DFT results

| Compound | Space group | Case | Functional | Remark | Result |
|---|---|---|---|---|---|
| CdHgZn2S4 | P3m1 | aluminum at the zinc position (site 2 of 2), substituted fraction x = 1/8 | MACE-MPA-0 (machine-learned potential) | - | substitution energy E_sub -0.4 eV |
| alpha-LiGaO2(11-20) slab | - | film thickness 5.8 Å | PBEsol | - | electron affinity 3.5 eV |
| dhcp K(10-10) slab | P6_3/mmc | film thickness 12.2 Å | PBEsol | - | mean density of states in a window of roughly ±0.2 eV centred on E_F 0.801 states/eV per atom |
| WSiC2 | R3m | - | PET-OMAD-S (machine-learned potential) | - | C44 59.21 GPa; ν (Hill average) 0.338; polycrystalline longitudinal elastic wave velocity v_l 6.306 km/s; isotropic aggregate V_S 3.118 km/s; θ_D^el 461.9 K |
| RuCo3GeSi3 | R3 | iron at the ruthenium position, substituted fraction x = 1/4 | PBE | - | mean density of states in a window of roughly ±0.4 eV centred on E_F 0.539 states/eV per atom; spin polarization ratio near the Fermi energy -28.33 %; M_tot per cell 3.946 μB; largest local spin magnetic moment μ_spin 0.683 μB |
| wurtzite AlP(10-10) slab | - | film thickness 10.0 Å | HSE06@PBE | - | electron affinity 3.6 eV |
| IrCu2Al3(010) slab | Cmmm | film thickness 18.8 Å | optB88-vdW | - | mean density of states in a window of roughly ±0.2 eV centred on E_F 0.317 states/eV per atom |
| HfSnGeSiO8 | P-1 | - | PBE | - | formation energy from the elements -2.2 eV atom⁻¹ |
| monoclinic WO3 | P2_1/c | neutral oxygen vacancy (site 2 of 6), 32-atom supercell | HSE06 | doubtful | M_tot per cell 0.249 μB; largest local spin magnetic moment μ_spin 0.139 μB |
| NaZnH3 | Pm-3m | Cd substituting for Na, 1 in 8 | PBEsol | - | lattice parameter a 3.645 Å; average of the 12 shortest interatomic distances from the doping site 2.607 Å; relative change in volume per atom 0.798 % |
| Al2NAs | P3m1 | - | PBE+D3(BJ) | - | mean density of states in a window of roughly ±0.4 eV centred on E_F 0.113 states/eV per atom |
| MgCdSSe | Pmm2 | - | r2SCAN+rVV10 | - | calculated energy band gap 2.2 eV |